DFT results

[DFT (PBEsol)] Hf5Cd (space group P4/mmm), +1% uniaxial strain along [100]: lowest optical phonon at the zone centre (negative if imaginary) = 52.52 cm⁻¹
[rVV10] monoclinic Zr3S3SeTe2 (space group Cm): lowest optical phonon at the zone centre (negative if imaginary) = 31.58 cm⁻¹
[PET-MAD-S 1.6 (machine-learned potential)] orthorhombic SrAu2MgGe (space group Imm2) (remark: without LO-TO splitting): highest zone-center phonon = 248 cm⁻¹
[SevenNet-0 (machine-learned potential)] cubic Ba2InPO6 (space group Fm-3m) (remark: without LO-TO splitting): highest zone-center phonon = 690 cm⁻¹
[r2SCAN+rVV10] trigonal V6N (space group P-31m), with the lattice vectors of Mn6N: density of states within about 0.2 eV of the Fermi level = 1.151 states/eV per atom
[r2SCAN+rVV10] InAlTe2 (space group Cm): volume = 31 Å³ per atom
[DFT (r2SCAN)] tetragonal LaTeI (space group P4/nmm): density = 6.218 g/cm³, mean distance to the nearest neighbour = 3.255 Å, lattice constant a = 4.941 Å, lattice constant c = 8.609 Å, mean distance from the I site to its 8 nearest neighbours = 3.436 Å
[PET-OMat-S+D3(BJ) (machine-learned potential)] rhombohedral ordered Mg0.4Cd0.4Zn0.2Te (space group R3m): formation energy = -0.5 eV per atom
[HISS] tetragonal VCuAl (space group P4/nmm): density of states within about 0.2 eV of the Fermi level = 0.315 states/eV per atom
[Stillinger-Weber (force field)] orthorhombic CdZn2S2Se (space group C222) (remark: doubtful: it relaxed to a cell whose proportions differ from the given one's by over 8%; without LO-TO splitting): highest zone-center phonon = 381 cm⁻¹
[DFT (PBEsol)] monoclinic SrMgAg2Al2 (space group C2/m): density of states within about 0.4 eV of the Fermi level = 0.413 states/eV per atom, highest zone-centre vibration of the computed cell = 289.1 cm⁻¹
[DFT (r2SCAN)] tetragonal ordered Cd0.2Hg0.4Zn0.4Se (space group I-4m2): volume = 27 Å³ per atom